DFT results

Within ωB97X-D3(BJ), gaseous GeCl(OEt)⁻ (doublet, anion of: chloro(ethoxo)germanium) is found to have an E_ZPE of 1.920 eV.
Within ωB97X-D3(BJ), gaseous Rh(CO)3⁺ (singlet, cation of: tricarbonylrhodium) is found to have an E_ZPE of 0.675 eV, a lowest normal-mode frequency (harmonic) of 65 1/cm and a highest harmonic frequency of 2333 1/cm.
Within ωB97X-D3(BJ), gaseous Ta(O)H2 (name: dihydridooxotantalum) is found to have an E_ZPE of 0.405 eV.
Within ωB97X-D3(BJ), gaseous ScH(NHMe)2⁻ (doublet, anion of: hydridobis(methylamido)scandium) is found to have an E_ZPE of 2.973 eV.
Within ωB97X-D3(BJ), gaseous GeH(OH)3 (name: trihydroxygermane) is found to have an E_ZPE of 1.347 eV, a lowest normal-mode frequency (harmonic) of 102 1/cm and a highest harmonic frequency of 3903 1/cm.
gaseous TaBr⁻ (quartet, anion of: tantalum monobromide) was studied in ωB97X-D3(BJ), where its E_ZPE equals 0.012 eV and its harmonic frequency equals 188 1/cm.
gaseous VH4⁻ (triplet, anion of: vanadium tetrahydride) was studied in ωB97X-D3(BJ), where its E_ZPE equals 0.554 eV, its lowest normal-mode frequency (harmonic) equals 559 1/cm and its highest harmonic frequency equals 1626 1/cm.
gaseous YCp (name: (cyclopentadienyl)yttrium) was studied in ωB97X-D3(BJ) (remark: a ground state's spin is unsure), where its E_ZPE equals 2.297 eV.
Within ωB97X-D3(BJ), gaseous InMe3(OH2)⁻ (doublet, in loosely held pieces, anion of: aquatrimethylindium) is found to have an E_ZPE of 3.457 eV.
Within ωB97X-D3(BJ), gaseous WF5(SMe)⁻ (doublet, anion of: pentafluoro(methanethiolato)tungsten) is found to have an E_ZPE of 1.359 eV.
gaseous TeCl(OMe)⁻ (doublet, anion of: chloro(methoxo)tellurium) was studied in ωB97X-D3(BJ), where its E_ZPE equals 1.120 eV, its lowest normal-mode frequency (harmonic) equals 36 1/cm and its highest harmonic frequency equals 3019 1/cm.
gaseous SiClBr2⁻ (singlet, anion of: dibromochlorosilyl radical) was studied in ωB97X-D3(BJ), where its E_ZPE equals 0.093 eV.